With r²SCAN, we obtain for the MnCo(110) surface in Pm-3m (thickness t = 7.9 Å) an electronic density of states near the Fermi level (within about 0.2 eV) of 0.892 states/eV per atom, a spin polarization near the Fermi level of 43.87 % and a maximum local spin moment of 3.714 Bohr magnetons.

With MACE-MPA-0 (machine-learned potential), we obtain for the (10-10) surface of CaAg4Bi2 in R-3m (5.6 Å film) a surface energy σ of 0.47 J/m².